Formula; Space group; Case; Method; Remark; Principal ⁵⁷Fe hyperfine value (smallest in size) [MHz]; Principal ⁵⁷Fe hyperfine value (middle in size) [MHz]; Principal ⁵⁷Fe hyperfine value (largest in size) [MHz]; Core-polarization part of the isotropic ⁵⁷Fe hyperfine coupling [MHz]
wurtzite GaN; P6₃mc; Fe_Ga-In_Ga pair, charge +1, spin 2, about Cs symmetry, nucleus: Fe with 4 N at 1.89 to 1.94 Å, part of the defect and with the most spin; HSE06; "transition-metal guests' couplings missed their lab check; the orbital term is left out, and may be large"; -12.7; -14.9; -15.3; -31.1